We ran vdW-DF-cx on Ru substituting for Mg in MgO2 (Pa-3) (1 in 8) and found that its net spin moment of the cell is 2 μB and its largest spin moment on one atom is 0.838 μB.